1. ordered PbSnS0.5Se1.5 [Pmm2, no. 25]: DFT (PBEsol) lowest optical phonon at the zone centre (negative if imaginary) -89.66 cm⁻¹
2. Hf1 Rh2 Zn1 [I4/mmm, no. 139], fixed TaRh2Zn cell: PET-OMat-S (machine-learned potential) lowest optical phonon at the zone centre (negative if imaginary) 138.9 cm⁻¹
3. Pb5 Pt6 Sn1 [R32, no. 155], ε_biax = -0.75% in the (0001) plane: PET-MAD-S 1.6 (machine-learned potential) lowest optical phonon at the zone centre (negative if imaginary) 56.21 cm⁻¹
4. N2 Zr3 [R-3m, no. 166]: DFT (PBEsol) lowest optical phonon at the zone centre (negative if imaginary) 94.10 cm⁻¹
5. ordered LaW2Si0.5Ge1.5C [I4mm, no. 107], under uniaxial strain of +0.8% in the [110] direction: r2SCAN meta-GGA lowest optical phonon at the zone centre (negative if imaginary) 52.29 cm⁻¹
6. Sc2AlTl [Fm-3m]: HSE06 hybrid DFT lowest optical phonon at the zone centre (negative if imaginary) 139.0 cm⁻¹
7. Al1 Au1 Te4 Zn2 [I-42m, no. 121]: r2SCAN meta-GGA lowest optical phonon at the zone centre (negative if imaginary) 33.57 cm⁻¹
8. Co1 Sn2 [I4/mcm, no. 140]: DFT (PBEsol) lowest optical phonon at the zone centre (negative if imaginary) 104.4 cm⁻¹
9. ScIn2AlN4 [Cmmm]: r2SCAN meta-GGA lowest optical phonon at the zone centre (negative if imaginary) 79.15 cm⁻¹
10. Co1 O2 Se2 Sr2 Zn1 [P3m1, no. 156]: DFT (PBEsol) (remark: not the ground state) lowest optical phonon at the zone centre (negative if imaginary) 57.54 cm⁻¹
11. CsOsF6 [R-3m], +3.6% shear strain between [1-100] and [11-20]: DFT-LDA lowest optical phonon at the zone centre (negative if imaginary) -52.81 cm⁻¹
12. Cd1 Li1 P1 Se4 [I-4, no. 82]: BEEF-vdW (remark: doubtful: the result may have an error that comes from the set-up or the analysis) lowest optical phonon at the zone centre (negative if imaginary) 43.45 cm⁻¹
13. Cr1 H6 Na3 [R-3, no. 148]: PET-OMat-S (machine-learned potential) lowest optical phonon at the zone centre (negative if imaginary) 75.45 cm⁻¹
14. Mg1 Pb1 Se2 [P-3m1, no. 164]: DFT (PBEsol) lowest optical phonon at the zone centre (negative if imaginary) 59.01 cm⁻¹
15. Pt6Ge2S [P-62m]: DFT (PBEsol) lowest optical phonon at the zone centre (negative if imaginary) -110.3 cm⁻¹
16. Ba1 O2 [Cmcm, no. 63], under uniaxial strain of -1.2% in the [010] direction: DFT (PBEsol) lowest optical phonon at the zone centre (negative if imaginary) 92.03 cm⁻¹, mean electronic relative permittivity 3.192, long-wavelength refractive index (mean over directions) 1.787; vs lab value: unstrained Ba1 O2 (I4/mmm): refractive index = 1.85 (at 589 nm, greatest principal value)
17. Ag1 Co1 Ni2 [R-3m, no. 166]: DFT (PBEsol) lowest optical phonon at the zone centre (negative if imaginary) 71.86 cm⁻¹
18. Ni3 Ti2 [C2/m, no. 12]: r2SCAN meta-GGA lowest optical phonon at the zone centre (negative if imaginary) 155.5 cm⁻¹
19. ordered In0.5Ga0.5P0.5Sb0.5 [R3m, no. 160], fixed InAlPSb cell: MACE-MPA-0 (machine-learned potential) lowest optical phonon at the zone centre (negative if imaginary) 33.35 cm⁻¹
20. Rh1 Si1 Sr1 [P4/nmm, no. 129]: r2SCAN meta-GGA lowest optical phonon at the zone centre (negative if imaginary) 90.19 cm⁻¹
21. Li1 Sc1 Se2 [R3m, no. 160]: PET-OMAD-S (machine-learned potential) lowest optical phonon at the zone centre (negative if imaginary) 96.72 cm⁻¹
22. In1 Sn1 Zn1 [P4/nmm, no. 129]: DFT (PBEsol) lowest optical phonon at the zone centre (negative if imaginary) 30.71 cm⁻¹
23. Ag1 Ge1 In1 Se4 [I-4, no. 82], under uniaxial strain of +1% in the [001] direction: DFT (PBEsol) lowest optical phonon at the zone centre (negative if imaginary) 48.69 cm⁻¹
24. 1T-VS2: DFT-LDA lowest optical phonon at the zone centre (negative if imaginary) 264.2 cm⁻¹